{"formula": "Cs3Li3Fe3AsS5", "sg": "P1, #1", "case": "widely separated impurity pair", "xc": "r2SCAN", "unit-cell edge length a [Å]": 8.153, "b [Å]": 9.667, "c-axis length [Å]": 9.744, "d_min(As–As) [Å]": 5.615}
{"formula": "TiO2-II", "case": "(110) face, 7.0 Å thick film", "xc": "OFR2", "remark": "doubtful: it includes the strain energy of another functional's geometry", "surface energy σ [J/m^2]": 1.02, "observed": "TiO2 (rutile, P42/mnm): mean surface energy 2.2 J/m² (calorimetry)"}
{"formula": "Hf2ZrSn2Se10", "sg": "P-1", "case": "Br substituting for Se (next to 1 Hf and 2 Sn), 1 in 20", "xc": "PET-OMat-S (machine-learned potential)", "remark": "doubtful: it includes the strain energy of another functional's geometry", "substitution energy E_sub [eV]": -0.91}
{"formula": "PbBiO2F", "sg": "P21/m, #11", "xc": "r2SCAN", "remark": "doubtful", "harmonic mean of the directional hole effective masses [m₀]": 1.962}
{"formula": "LiNi2Si", "sg": "Fm-3m, #225", "case": "(110) face, 7.7 Å thick film", "xc": "optB88-vdW", "density of states within about 0.2 eV of the Fermi energy [states/eV per atom]": 0.437}
{"formula": "CuHfP2", "sg": "P4/nmm", "case": "Zn substituting for Cu, 1 in 8", "xc": "HSE06", "substitution energy E_sub [eV]": 0.94}
{"formula": "Ca4Mg5Sc", "sg": "P4/mmm", "case": "(110) surface, 10.7 Å film", "xc": "mBEEF", "calculated energy band gap [eV]": 0.00}
{"formula": "B-Ta2O5", "sg": "C2/c, #15", "case": "Mo at the Ta position, 12.5% Mo substitution", "xc": "PBEsol+DMFT", "maximum dynamically screened moment of a d shell in the paramagnetic state [μB]": 0.864, "largest equal-time local magnetic moment of any d shell [μB]": 1.641}
{"formula": "CdZn5S5Se", "sg": "R3", "case": "neutral S-on-Se antisite, 48-atom cell", "xc": "HSE06", "calculated maximum gap around the Fermi energy [eV]": 2.927, "calculated occupied-unoccupied gap [eV]": 2.927}
{"formula": "Hf2PtSe3Te3", "sg": "Cm", "case": "sheet, 1 layer", "xc": "HSE12s", "remark": "doubtful: the cells may differ in a second way, such as a distortion that only some of them made, so their differences needn't come from the stated change", "calculated lowest direct bandgap [eV]": 0.902}
{"formula": "Mo3VS5Se3", "sg": "P3m1, #156", "case": "neutral interstitial Se, 36 atoms/cell", "xc": "r2SCAN", "density of states within about 0.4 eV of the Fermi energy [states/eV per atom]": 0.130, "spin polarisation near the Fermi level [%]": -43.24, "total spin magnetic moment of the cell [μB]": 2.479, "largest atomic spin magnetic moment [μB]": 0.826}
{"formula": "CaHfV2O8", "sg": "I-4m2, #119", "xc": "PBEsol", "lowest q = 0 optical phonon frequency ν_opt (minus sign if imaginary) [cm^-1]": 84.85, "average electronic part of the relative permittivity": 4.690, "n_avg (long-wavelength limit, mean over directions)": 2.166, "extraordinary minus ordinary refractive index": 0.226}
{"formula": "orthorhombic MgGeN2", "sg": "Pna21, #33", "case": "W at the Mg position, 1 in every 8 substituted", "xc": "r2SCAN", "total spin magnetic moment of the cell [μB]": 2}
{"formula": "Ti3Ni4", "sg": "R-3, #148", "case": "Bi at the Ti position, 1 in every 12 substituted", "xc": "LDA", "remark": "doubtful: the cells may differ in a second way, such as a distortion that only some of them made, so their differences needn't come from the stated change", "density of states within about 0.4 eV of the Fermi energy [states/eV per atom]": 0.780}
{"formula": "Mg3PdAl3Sn2", "sg": "P-62m", "xc": "MACE-MPA-0 (machine-learned potential)", "ΔH_f [eV per atom]": -0.27}
{"formula": "Mo3Ru5", "sg": "P-6m2, #187", "xc": "r2SCAN", "V/N [Å3/atom]": 14.3}
{"formula": "CoNi", "sg": "P-6m2, #187", "xc": "PBEsol", "V/N [Å3/atom]": 10.4}
{"formula": "Ga5N2As2Sb", "sg": "R3m, #160", "case": "(11-20) face, 5.6 Å thick film", "xc": "PBEsol", "electron affinity χ [eV]": 4.46}
{"formula": "AlB2", "sg": "P6/mmm, #191", "case": "(10-11) face, 6.1 Å thick film", "xc": "HSE06", "density of states within about 0.2 eV of the Fermi energy [states/eV per atom]": 0.201}
{"formula": "Mg2HfO4", "sg": "I41/amd", "case": "neutral Mg-on-Hf antisite, 28-atom cell", "xc": "LDA", "total spin magnetic moment of the cell [μB]": 0.001, "largest atomic spin magnetic moment [μB]": 0.000}
{"formula": "La6PtZn5", "sg": "C2/m, #12", "case": "neutral interstitial Zn, 36 atoms/cell", "xc": "PBEsol", "density of states within about 0.4 eV of the Fermi energy [states/eV per atom]": 0.843}
{"formula": "NaCu2H2Se2O10", "sg": "C2/m, #12", "case": "neutral vacant Cu site, 34 atoms/cell", "xc": "MS-B86bl", "total spin magnetic moment of the cell [μB]": 1, "largest atomic spin magnetic moment [μB]": 0.343}
{"formula": "BiO2", "sg": "P-1, #2", "case": "Sc at the Bi position (6-fold site), 1 in every 12 substituted", "xc": "r2SCAN", "substitution energy E_sub [eV]": -3.71}
{"formula": "Au4Zn3In", "sg": "Pmma, #51", "case": "Cd at the In position, 1 in every 4 substituted", "xc": "r2SCAN", "remark": "doubtful", "density of states within about 0.4 eV of the Fermi energy [states/eV per atom]": 0.217}
{"formula": "ScHfAl4", "sg": "F-43m, #216", "case": "neutral Sc on the Al site, 48-atom supercell, referenced to the pure elements", "xc": "PET-OMat-S (machine-learned potential)", "ΔE_f [eV]": 1.31}
{"formula": "Au3Cu3Ga", "sg": "P63/m, #176", "xc": "PET-OMat-S (machine-learned potential)", "ΔH_f [eV per atom]": -0.08}
{"formula": "LaAu4AgGa2", "sg": "R-3m, #166", "case": "(11-20) face, 4.4 Å thick film", "xc": "HSE06", "remark": "doubtful", "density of states within about 0.2 eV of the Fermi energy [states/eV per atom]": 0.544}
{"formula": "K3LaF6", "sg": "C2/m, #12", "case": "(010) face, 13.3 Å thick film", "xc": "r2SCAN", "electron affinity χ [eV]": 1.42}
{"formula": "Ca2IrPdN2", "sg": "Pmmm, #47", "xc": "r2SCAN", "density of states within about 0.4 eV of the Fermi energy [states/eV per atom]": 0.389}
{"formula": "1T-VS2", "case": "Sb at the S position, 1 in every 18 substituted", "xc": "LDA", "density of states within about 0.4 eV of the Fermi energy [states/eV per atom]": 0.653, "spin polarisation near the Fermi level [%]": 1.36, "largest atomic spin magnetic moment [μB]": 0.931}
{"formula": "CaRuCuSi2", "sg": "I-4m2, #119", "xc": "PET-MAD-S 1.6 (machine-learned potential)", "B_0 [GPa]": 108}
{"formula": "NiO", "sg": "R-3m, #166", "case": "Si at the Ni position, 1 in every 14 substituted", "xc": "PBEsol", "unit-cell edge length a [Å]": 2.921, "c-axis length [Å]": 7.162, "mean dopant–neighbour distance over the 6 closest atoms [Å]": 1.806, "change in cell volume per atom [%]": 0.945}